formula & system & theory & remark & result \\
\hline
β-phase Ga$_{2}$O$_{3}$ (C2/m) doped on Ga sites to Hf/(Hf + Ga) = 1.67 at.% (6.3×10²⁰ Hf atoms/cm³) & periodic array of neutral dopants, site beside 6 O, at the undoped r2SCAN lattice, no spin-orbit coupling & LAK on r2SCAN geometries & not checked against measurements & center of gravity of the hafnium d level in the conduction band referenced to the valence band maximum 6.02 eV; onset of the Hf d band within the conduction band, measured from the valence band top 5.59 eV; E$_{max}$(Hf d level in CB) − E$_{v}$ 6.39 eV; degree of filling of the Hf d-derived band lying in the conduction band 0.0 %; fraction of the conduction-band Hf d level localized on Hf 48 % \\
(101) surface of α-cristobalite SiO$_{2}$ with a single-silanol density of 4.9 nm⁻² & C atom (in C4H12NOSi; bonded to 3 H and O) of the adsorbed product of the step O-SiMe2(NMe2)* + N2O → O-SiMe(NMe2)(OMe)* + N2 (earlier: SiMe2(NMe2)2 binds at O-H and loses NMe2 as HNMe2), coverage 0.61 per nm² & r2SCAN ΔSCF on r2SCAN+rVV10 geometries & its lab check passed, but had no case like this; the product may have lower forms & C 1s binding energy (referenced to the vacuum level of the adsorbate-free surface, calibrated to one measured line) 292.37 eV \\
2D SnTe (monolayer, SnS prototype) & relaxed from a polar start & HSE06 on r2SCAN+rVV10 geometries & not checked against measurements & 2D in-plane polarisation 218 pC/m; metal-ion effective charge averaged over its polar off-centering 6.4 e \\
o-HfO$_{2}$ (Pbcn) & clamped to the polar phase's (001) plane at +2% biaxial strain, in its own lowest orientation & r2SCAN+rVV10 & - & effective coordination number (ECN) of Hf 5.9; average first-shell bond length of Hf 2.109 angstrom; effective coordination number (ECN) of O 3.0; average first-shell bond length of O 2.109 angstrom \\
gaseous GaHBr2⁻ & doublet, anion of: dibromohydridogallium & ωB97X-D3(BJ) & - & Ga–H distance 1.608 angstrom; distance from the gallium centre to a ligand bromine atom 2.431 angstrom; bromine–gallium–bromine angle 106 °; bromine–gallium–hydrogen angle 107 ° \\
lone Mo adatom on the Al-alloyed Ta(110) surface, with Al in 25% of top-layer sites & - & PBEsol & not checked against measurements; the added element's arrangement is assumed & adatom migration barrier for hopping in the most favourable direction 1.327 eV; exchange diffusion barrier with a surface atom 1.447 eV \\
decomposition of surface-bound CH$_{3}$C(CH$_{2}$)C(CH$_{3}$)CHO to surface-bound CH$_{3}$C(CH)C(CH$_{3}$)CHO and hydrogen adatom on Ru(10-15) & - & harmonic transition-state theory on optB88-vdW//rev-vdW-DF2 & the same calculation in rev-vdW-DF2 missed its lab check on barriers & lg(k$_{fwd}$/s⁻¹) at 200 °C 4.0; lg(k$_{fwd}$/s⁻¹) at 300 °C 5.6; lg(k$_{fwd}$/s⁻¹) at 400 °C 6.8; log10(k$_{rev}$/s⁻¹) at 300 °C, per site at unit coverages 8.2 \\
H-covered Si(110) & reaction SiHCl(g) + H* → SiH2Cl* (insertion in a surface bond) at a surface Si atom, 1.25 nm² cell & transition-state theory on HSE06-D3(BJ)//r2SCAN+rVV10 & not checked against measurements & log rate (base 10, s⁻¹ per free site) with the gas at 1 Torr as the initial state, at 1000 °C 4.3; lg(k/s⁻¹), adsorbed state → TS, at 400 °C 11.4; lg(k/s⁻¹), adsorbed state → TS, at 600 °C 11.6; lg(k/s⁻¹), adsorbed state → TS, at 800 °C 11.8; lg(k/s⁻¹), adsorbed state → TS, at 1000 °C 11.9 \\